YNiP in P63/mmc, no. 194, Co substituting for Ni (Co_Ni), sublattice concentration 1/12
functional: HSE06 hybrid DFT
DOS near EF (about ±0.4 eV): 0.289 states/eV per atom

Pd5CuIn2 in Pbam, no. 55
functional: r²SCAN+SOC
DOS near EF (about ±0.4 eV): 0.349 states/eV per atom

Ta2W2S7Te in P1, no. 1
functional: SCAN+rVV10
DOS near EF (about ±0.4 eV): 0.426 states/eV per atom

fluorite-type PtSn2, Ta substituting for Sn (Ta_Sn), sublattice concentration 1/16
functional: DFT-LDA
DOS near EF (about ±0.4 eV): 0.402 states/eV per atom

UPt2Sn in P63/mmc, no. 194
functional: r²SCAN-L
DOS near EF (about ±0.4 eV): 0.999 states/eV per atom
spin polarisation in the vicinity of the Fermi level: 32.08 %
highest spin moment of any atom: 1.983 Bohr magnetons

Ca5Ir3S12 in P-62m, no. 189
functional: r2SCAN meta-GGA
DOS near EF (about ±0.4 eV): 0.636 states/eV per atom
largest normal-mode wavenumber at the simulation cell's Brillouin-zone center: 346.9 1/cm

Sc5GeSe2S3 in C2/m, no. 12
functional: HSE12s
DOS near EF (about ±0.4 eV): 0.189 states/eV per atom
mixing energy relative to Sc5GeSe5 and Sc5GeS5 in the C2/m structure: 13.19 meV per atom

Mg15Sc in P-6m2, no. 187
functional: SCAN+rVV10
DOS near EF (about ±0.4 eV): 0.473 states/eV per atom

Ta4CoAl in P4/mcc, no. 124, neutral interstitial O (O_i), simulation box of 24 atoms
functional: r²SCAN+rVV10
DOS near EF (about ±0.4 eV): 0.729 states/eV per atom

NbMo11Al4 in Amm2, no. 38, neutral Mo vacancy (V_Mo) (site 5 of 6), simulation box of 32 atoms
functional: DFT (PBEsol)
DOS near EF (about ±0.4 eV): 0.577 states/eV per atom

Ir3Co4 in P-1, no. 2
functional: DFT-LDA
DOS near EF (about ±0.4 eV): 1.454 states/eV per atom
spin polarisation in the vicinity of the Fermi level: -2.83 %
highest spin moment of any atom: 1.180 Bohr magnetons

Y3AlO in Pm-3m, no. 221, Ta substituting for Y (Ta_Y), sublattice concentration 1/24
functional: BEEF-vdW
DOS near EF (about ±0.4 eV): 0.596 states/eV per atom

Au3AgZn4 in R-3m
functional: DFT (PBEsol)
DOS near EF (about ±0.4 eV): 0.239 states/eV per atom

CoGa2 in P21/m, no. 11, Cd substituting for Ga (Cd_Ga) (11-fold site), sublattice concentration 1/24
functional: optB88-vdW
DOS near EF (about ±0.4 eV): 0.448 states/eV per atom

CaMg2Pt in Pnma, neutral Ca vacancy, 32-atom cell
functional: r2SCAN meta-GGA
DOS near EF (about ±0.4 eV): 0.461 states/eV per atom

Mg4IrNiIn2 in P-6m2, no. 187, Al substituting for Mg (Al_Mg) (next to 3 In, 3 Ir, 4 Mg and 1 Ni), 25% Al doping
functional: WC
DOS near EF (about ±0.4 eV): 0.391 states/eV per atom

YMn6Ga2Sn4 in P6/mmm, Pb substituting for Sn (8-fold site), 1 in 12
functional: SCAN+rVV10
DOS near EF (about ±0.4 eV): 0.589 states/eV per atom
spin polarisation in the vicinity of the Fermi level: -43.40 %
net spin magnetic moment per cell: 44.02 Bohr magnetons
highest spin moment of any atom: 2.762 Bohr magnetons

KAgF3 in Pnma, no. 62
functional: HSE06 hybrid DFT
DOS near EF (about ±0.4 eV): 0.219 states/eV per atom

Mo3B2 in P4/mbm, no. 127
functional: DFT-LDA
DOS near EF (about ±0.4 eV): 0.530 states/eV per atom

Nb3Cu in P4/nmm, no. 129, neutral Nb vacancy (V_Nb) (next to 5 Cu and 4 Nb), simulation box of 32 atoms
functional: vdW-DF2
DOS near EF (about ±0.4 eV): 0.978 states/eV per atom

CeIrGe3 in I4mm, no. 107, Al substituting for Ge (Al_Ge) (4-fold site), sublattice concentration 1/15
functional: r2SCAN meta-GGA
DOS near EF (about ±0.4 eV): 0.485 states/eV per atom
spin polarisation in the vicinity of the Fermi level: 40.31 %
net spin magnetic moment per cell: 4.912 Bohr magnetons
highest spin moment of any atom: 0.962 Bohr magnetons

TaNbW2 in F-43m, no. 216, Ti substituting for Nb (Ti_Nb), sublattice concentration 1/8
functional: MS0
DOS near EF (about ±0.4 eV): 0.738 states/eV per atom

Sr3RhN3 in P63/m, no. 176, Co substituting for Rh (Co_Rh), sublattice concentration 1/4
functional: r2SCAN meta-GGA
DOS near EF (about ±0.4 eV): 0.467 states/eV per atom
spin polarisation in the vicinity of the Fermi level: -14.82 %
net spin magnetic moment per cell: 4.019 Bohr magnetons
highest spin moment of any atom: 2.189 Bohr magnetons

UNi4Zn in F-43m, no. 216, Cu substituting for Zn (Cu_Zn), sublattice concentration 1/4
functional: r²SCAN+SOC
DOS near EF (about ±0.4 eV): 1.173 states/eV per atom